Computed values

Formula  Space group  Case  Theory  Remark  Result
α-quartz silicon dioxide  P3₂21, no. 154  antimony substitutional on silicon (Sb_Si), charge 0, spin 1/2, about C1 symmetry, nucleus: O with 1 Si at 1.61 Å and 1 Sb at 1.91 Å, 1.91 Å from the atom with the most spin  DD-PBE0 on HSE06 geometries  -  isotropic hyperfine interaction with the oxygen-17 nucleus -37.9 MHz; ¹⁷O dipolar hyperfine coupling T (A∥ = a_iso + 2T) -3.52 MHz; ¹⁷O C_Q -6.89 MHz; atomic spin population (Voronoi partitioning) 0.019 electrons
initially bare Ru(0001), after adsorbing 11.9 O per nm²  -  reaction O(g) → O(surface), 0.76 nm² cell  rev-vdW-DF2//r2SCAN+rVV10  r2SCAN+rVV10 missed its lab check  average reaction energy from zero to this coverage -5.66 eV
gas-phase dissociative ionization e⁻ + SiMeBr2 → SiBr2 + CH3⁺ + 2 e⁻  -  -  B2GP-PLYP-D3(BJ)//ωB97X-D3(BJ)  not checked against measurements  thermochemical reaction threshold ΔE(0 K) 11.82 eV
Sc5Pd4Si6  Immm  r2SCAN structure, axes a < b < c  PBEsol + Boltzmann transport with a constant relaxation time  the same calculation in r2SCAN missed its lab check on Hall coefficients for a constant mean free path; so anisotropic that a polycrystal's value can lie far from the mean  ordinary Hall coefficient for B ∥ a and ω_cτ ≪ 1 at 295 K (R_H < 0 for electrons) -9.00 ×10⁻¹⁰ m³/C; ordinary Hall coefficient R_0 at 295 K in a weak field parallel to b (negative for electron-like carriers) 12.1 ×10⁻¹⁰ m³/C; ordinary Hall resistivity per unit field ρ_H/B at 295 K for weak B along c (negative for electron-like conduction) 17.7 ×10⁻¹⁰ m³/C; direction-averaged initial slope dρ_H/dB of the ordinary Hall resistivity at 295 K (negative if electron-like) 6.91 ×10⁻¹⁰ m³/C
gas-phase dissociative ionization e⁻ + BCl(NMe3) → B(NMe3) + Cl⁺ + 2 e⁻  -  -  CCSD(T)//ωB97X-D3(BJ)  not checked against measurements  thermochemical reaction threshold ΔE(0 K) 17.74 eV
free-standing (110) slab of polar orthorhombic (Pca21) Hf₀.₅Zr₀.₅O₂ with 8 cation layers  -  polar axis c, Hf and Zr in alternate planes, with 3 NH3 taken up on each face per 37 Å² cell  r2SCAN+rVV10  not checked against measurements  surface formation energy (mean of both faces, relative to the crystal and free NH3 at 0 K) 0.32 J/m²; relative energy (references: bulk monoclinic P21/c and free NH₃, 0 K) 130.2 meV per cation; parent bulk phase energy with the monoclinic (P21/c) bulk set to zero 39.3 meV per cation; integral adsorption energy per NH₃, starting from the uncovered film (negative for exothermic uptake) -1.261 eV
amorphous In-Ga mixed oxide with a molar In-to-Ga ratio of 1:1  -  O atom (neighbours Ga at 1.85 Å (which has 5 O), In at 2.01 Å (5 O), In at 2.25 Å (6 O)), defect-free, quenched sample 1, 1 eV broadening, energy scale calibrated to ZnO's measured peak  LAK with a full core hole on r2SCAN geometries  not checked against measurements; a learned potential made the glass  O K-edge absorption cross section at the 1st of 4 peaks 0.78 Mb; O K-edge XAS peak cross-section (peak 2 of 4) 1.01 Mb; O K-edge XANES peak cross-section (peak 3 of 4) 0.55 Mb; photoabsorption cross-section σ at O K-edge peak 4 of 4 0.39 Mb
B1 lanthanum monoantimonide  -  -  PBEsol + Boltzmann transport with electron-phonon scattering  the same calculation in r2SCAN missed its lab check; without dispersion, so weakly bound layers or chains may lie too far apart  phonon-limited electrical resistivity at 295 K 41.5 uOhm cm; phonon-limited electron mean free path at 295 K, calculated as ρλ divided by the phonon-limited resistivity 22.9 nm
hydroxylated α-Al₂O₃(0001) surface with 15.3 bridging OH groups per nm²  -  band of the Mo-F stretch of F bonded to Mo (mixed with the bend of OH bonded to two Al; the lower in wavenumber of 2 such; one mode per cell) at the reacting site after the step O-H* + MoF6 → O-MoF5* + HF, 1.4 nm² cell  rev-vdW-DF2  such values missed their lab check in r2SCAN+rVV10; the product may have lower forms; less sure, as it couples to atoms that were held  harmonic frequency 556 1/cm
free-standing (112) slab of tetragonal (P42/nmc) HfO₂ with 8 cation layers  -  indexed on a 3.6 × 3.6 × 5.2 Å cell, with 1 × (O replaced by 2 F) on each face per 36 Å² cell  r2SCAN+rVV10  not checked against measurements; it may have no barrier to the lower form; only metastable; the k-mesh can miss a band edge  ionisation energy (mean of both faces) 8.68 eV; electron affinity χ (two-surface average) 3.82 eV; calculated VBM–CBM gap (counting any surface states) 4.86 eV
ordered Ga₀.₂₅Al₀.₇₅P  P4̄3m, no. 215  molybdenum substitutional on aluminum (Mo_Al), an ordered alloy  DD-RSH-CAM  -  maximum stable charge state, q_max 1 e; lowest stable defect charge state -1 e
amorphous TiO2 with 4.1 OH per nm²  -  reaction [C6H6N]* + TiCl4 → Cl* + [C6H6N]TiCl3 at a full inhibitor layer of aniline (bound by aniline + OH* → C6H6N* + H2O; 2.7 per nm²), 1.46 nm² cell, gas at 10 Pa  transition-state theory on r2SCAN+rVV10  not checked against measurements; a lower path may exist; from a constrained structure, not a true saddle; in the adsorbed product the ligand only bridges to the surface; one patch of a glass that a learned potential made; the products lie above the transition state; the top may be a constrained point on the way into the layer; with estimated vibrations  base-10 logarithm of the per-site net rate in s⁻¹ at 150 °C, assuming no competing reactions -5.3; base-10 logarithm of the per-site net rate in s⁻¹ at 250 °C, assuming no competing reactions -1.1; base-10 logarithm of the per-site net rate in s⁻¹ at 350 °C, assuming no competing reactions 1.2
Hf₀.₅Zr₀.₅O₂:Y (6.25 cat%) in the monoclinic P21/c phase with compensating V_O on 1.56% of sites  -  stress-free, one quasi-random Hf15Zr15Y2O63 cell  HSE06 on r2SCAN+rVV10 geometries  not checked against measurements  offset of the highest occupied level from that of the polar Pca2_1 phase, aligned at the anions 0.06 eV; ΔE_C relative to the polar Pca21 phase (aligned at the anions) 0.40 eV
copper dialuminide  I4/mcm, no. 140  molybdenum substitutional on copper (Mo_Cu)  r²SCAN  -  relaxation volume in a 192-site supercell 10.1 Å³; separation between the defect atom and its nearest Cu neighbour 2.49 Å; Bader net charge of the molybdenum atom forming the defect -2.96 e
gaseous Cr(PF3)  -  name: (trifluorophosphine)chromium  ωB97M-V//ωB97X-D3(BJ)  -  energy change of the cation on relaxation from the neutral geometry -0.16 eV; anion energy change on optimisation from the neutral molecule's geometry -0.31 eV
reaction Rh(cod)(Cp)* → Rh(Cp)* + cod* on Rh(211)  -  cod: 1,5-cyclooctadiene  harmonic transition-state theory on RPBE//rev-vdW-DF2  DFT didn't follow the whole path  log10 of the backward rate constant in site⁻¹ s⁻¹ at 300 °C and unit coverages -8.2; log10 of the reactive sticking coefficient at 300 °C -8.3
Chevrel phase CaMo₆S₈  -  -  r²SCAN  -  lattice parameter a (hexagonal setting) 9.248 Å; c_hex 11.373 Å
4H-carborundum  P6₃mc, no. 186  iron interstitial (Feᵢ)  HSE06  a lower state may be missing; this method missed its lab check on levels  zero-phonon transition energy for hole capture by the q = 0 defect 2.05 eV; lattice relaxation energy for hole capture by the 0 charge state 0.70 eV; PL peak position for radiative hole capture by the 0 charge state 1.35 eV; spectral width of the emission at T = 300 K (h⁺ capture, initial q = 0) 0.54 eV
isolated tantalum atom adsorbed on the graphene basal plane  -  -  transition-state theory on PBEsol with r2SCAN+rVV10's prefactor  the same calculation in r2SCAN+rVV10 missed its lab check on barriers  single-path hopping rate in the most favorable direction at 25 °C 0.56 s⁻¹; single-path hopping rate in the most favorable direction at 100 °C 210 s⁻¹; single-path hopping rate in the most favorable direction at 250 °C 170000 s⁻¹; single-path hopping rate in the most favorable direction at 400 °C 7.2e+06 s⁻¹
CuAl  C2/m, no. 12  aluminum vacancy (V_Al), the 2d Al site, cell with β = 125°  PBEsol + defect scattering theory  not checked against measurements  Δρ_0,avg/c in the dilute limit 7.48 μΩ cm per at.%
gas-phase dissociation MeNHNH2 → CH3NHNH + H  -  parent molecule: methylhydrazine  PBE0-D3(BJ)//ωB97X-D3(BJ)  not checked against measurements  bond dissociation energy D_0 3.24 eV
gaseous MoH  -  name: molybdenum monohydride  CCSD(T)//ωB97X-D3(BJ)  not checked against measurements  vertical IP 7.65 eV; first adiabatic ionization energy 7.65 eV
otherwise hydrogen-terminated Si(110) surface  -  reaction Br* + H* → HBr(g) (recombinative desorption) at two bonded surface atoms (Si-Br and Si-H), 1.25 nm² cell  RPBE//r2SCAN+rVV10  not checked against measurements  ΔE to the non-interacting products (reaction energy) 2.45 eV; ΔE_r to the adsorbed product state, prior to desorption 2.36 eV; desorption energy of the gaseous product 0.09 eV
bilayer model 2 of a-SiO₂ on top of a-InGaZnO₄  -  O atom (bonded to 1 H at 0.97 Å, 2 Ga at 1.87 to 2.27 Å and 1 Zn at 2.17 Å; bonded to the added H; 5.0 Å into the amorphous InGaZnO4 from the interface) at interstitial H (charge +1; 5.0 Å into the amorphous InGaZnO4 from the interface) in a stack  PBEsol ΔSCF on HSE06 geometries  atoms' shifts narrowly missed their lab check; one small model of the interface; includes a wider rearrangement of the stack  O 1s binding energy shift relative to the average inside the defect-free amorphous InGaZnO₄ 1.55 eV; ΔE_init(O 1s) relative to the mean binding energy inside defect-free a-InGaZnO₄ 0.78 eV; final-state contribution to the O 1s core-level shift relative to the mean line inside defect-free amorphous InGaZnO₄ 0.77 eV